Computed values

Compound  Case  Theory  Remark  Result
vacuum-separated ZrO$_2$ (101) slab containing 6 cation planes and constructed from the tetragonal structure (space group P42/nmc)  indices based on a 3.6 × 3.6 × 5.2 Å cell, adsorbate-free, 1 Y on the Zr sublattice with 1 H interstitials per 45 Å² cell, dopants in the second cation plane from the surface  LDA on r²SCAN+rVV10 geometries  not checked against measurements  Y solution energy with bixbyite Y$_2$O$_3$ and H$_2$O as sources and monoclinic ZrO$_2$ as sink -0.414 eV per Y; change in E$_{vac}$(dopant side) − E$_{vac}$(far side) due to doping 0.29 eV
a free-standing (111) film of 6 cation layers cut from polar orthorhombic (Pca21) Hf0.5Zr0.5O2  polar axis c, Hf and Zr in alternate planes, 1×2 cell, with 2 × (OH⁻ added on the positive face and H⁺ added on the negative face), doped with 2 Y for Hf and 1 O vacancy per 91 Å² cell, dopants in the outermost cation layer at the polarization's negative face  one-shot HSE06 on r²SCAN+rVV10 orbitals and geometries  not checked against measurements; includes a lasting rearrangement of the host  dopant formation energy with bixbyite Y$_2$O$_3$ as source and monoclinic HfO$_2$ as sink -0.693 eV per Y